{"compound": "the aqueous cleavage of the In-N bond of In(OH)F(H2O)-NHIn(OH)2(H2O) (a cluster model of InN) by water", "system": "3 further explicit waters, in pure water, hydrolysis", "method": "ωB97M-V/SMD//B3LYP-D4", "remark": "this method missed its lab check; includes the metal's uptake of water; the metal may hold too few waters; forms with a further bridge, which can be much lower, were left out", "reactant-complex free energy at 25 °C, referenced to the free reactants [kJ/mol]": -42.5, "free energy of the activated complex relative to the isolated reactants, In-N rupture and H transfer, 25 °C [kJ/mol]": 21.2}